Simulation summary

isolated W adatom on H-passivated Si(110) with one H per top-layer Si atom, reactive adsorption included by rev-vdW-DF2 (remark: the same calculation in r2SCAN+rVV10 missed its lab check; it reacts with the surface, and a lower structure may well be missing) -> binding energy relative to the free atom (positive = bound) 5.37 eV
a single Mn adatom on bare GaN(10-10), unreacted with the surface by PBEsol (remark: the same calculation in r2SCAN+rVV10 missed its lab check) -> binding energy relative to the free atom (positive = bound) 2.52 eV
Mo/MgO(100) (single adatom, bare surface), adsorption only, no surface reaction by rev-vdW-DF2 (remark: the same calculation in r2SCAN+rVV10 missed its lab check) -> binding energy relative to the free atom (positive = bound) 0.60 eV
isolated Ti atom on Ru(0001) precovered with 1 ML of fcc-site H, reactive adsorption included by PBEsol (remark: the same calculation in r2SCAN+rVV10 missed its lab check; it reacts with the surface, and a lower structure may well be missing) -> binding energy relative to the free atom (positive = bound) 5.74 eV
single Ti adatom supported on a MoS₂ monolayer sheet, adsorption only, no surface reaction by r2SCAN+rVV10 (remark: this method missed its lab check) -> binding energy relative to the free atom (positive = bound) 2.42 eV
Sn/AlN(10-10) (single adatom, bare surface), adsorption only, no surface reaction by HSE06+D3(BJ)//r2SCAN+rVV10 (remark: the same calculation in r2SCAN+rVV10 missed its lab check) -> binding energy relative to the free atom (positive = bound) 2.92 eV
Cu/TiN(100) (single adatom, bare surface), adsorption only, no surface reaction by r2SCAN+rVV10 (remark: this method missed its lab check) -> binding energy relative to the free atom (positive = bound) 1.95 eV
Rh/GaAs(110) (single adatom, bare surface), reactive adsorption included by PBEsol (remark: the same calculation in r2SCAN+rVV10 missed its lab check; it reacts with the surface, and a lower structure may well be missing) -> binding energy relative to the free atom (positive = bound) 5.54 eV
Ti/RuO₂(110) (single adatom, bare surface), reactive adsorption included by RPBE (remark: the same calculation in r2SCAN+rVV10 missed its lab check; it reacts with the surface, and a lower structure may well be missing; the slab's magnetism may be an artefact) -> binding energy relative to the free atom (positive = bound) 7.58 eV
Sb adatom on Ti(0001), adsorption only, no surface reaction by PBEsol (remark: the same calculation in r2SCAN+rVV10 missed its lab check; the program warned about an electronic state; the slab's magnetism may be an artefact) -> binding energy relative to the free atom (positive = bound) 4.84 eV
single Ru adatom on α-cristobalite SiO2(101) with 4.9 Si-H per nm², reactive adsorption included by PBEsol (remark: the same calculation in r2SCAN+rVV10 missed its lab check; it reacts with the surface, and a lower structure may well be missing) -> binding energy relative to the free atom (positive = bound) 2.94 eV
a single Sb adatom on monolayer h-BN, unreacted with the surface by HSE06+D3(BJ)//r2SCAN+rVV10 (remark: the same calculation in r2SCAN+rVV10 missed its lab check) -> binding energy relative to the free atom (positive = bound) 0.24 eV
isolated Rh atom adsorbed on the bare Ta termination of θ-TaN(0001), adsorption only, no surface reaction by PBEsol (remark: the same calculation in r2SCAN+rVV10 missed its lab check) -> binding energy relative to the free atom (positive = bound) 7.53 eV
a single Ta adatom on bare monoclinic HfO2(-111), unreacted with the surface by HSE06+D3(BJ)//r2SCAN+rVV10 (remark: the same calculation in r2SCAN+rVV10 missed its lab check; rests on an intact structure that is metastable against reacting with the surface) -> binding energy relative to the free atom (positive = bound) 3.37 eV
single Pd adatom on clean α-Al₂O₃(0001), adsorption only, no surface reaction by HSE06+D3(BJ)//r2SCAN+rVV10 (remark: the same calculation in r2SCAN+rVV10 missed its lab check) -> binding energy relative to the free atom (positive = bound) 1.55 eV
single Rh adatom on Si0.5Ge0.5(100)-(2×1), with one H on each dimer atom, reactive adsorption included by PBEsol (remark: the same calculation in r2SCAN+rVV10 missed its lab check; an atom lies within the surface; it reacts with the surface, and a lower structure may well be missing) -> binding energy relative to the free atom (positive = bound) 5.95 eV